compound & symmetry & functional & remark & E$_{form}$ [eV per atom] & measured \\
\hline
tetragonal zirconia & - & revTPSS & doubtful: it includes the strain energy of another functional's geometry & -3.4 & ZrO2 (phase not stated): formation enthalpy -1100.6 kJ/mol (298 K) \\
AuCu3-type YIn3 & Pm-3m & PET-MAD-S 1.6 (machine-learned potential) & - & -0.5 & - \\
PdTeS & Pca2$_{1}$ & DFT-PBEsol & - & -0.3 & - \\
Ga$_{2}$SeS & P$\bar{6}$m2 & PBEsol+D3(BJ) & doubtful: it includes the strain energy of another functional's geometry & -0.6 & - \\
NaCrSe$_{2}$ & R$\bar{3}$m & DFT-r2SCAN & doubtful: it includes the strain energy of another functional's geometry & -1.1 & - \\
L12 MgAg$_{3}$ & Pm$\bar{3}$m & r2SCAN+D4 & doubtful: it includes the strain energy of another functional's geometry & -0.1 & - \\
FeB-type lanthanum monosilicide & - & WC & doubtful: it includes the strain energy of another functional's geometry & -0.8 & formation enthalpy -130 kJ/mol (298 K) \\
WMo & Cmmm & RPBE & doubtful: it includes the strain energy of another functional's geometry & 0.0 & - \\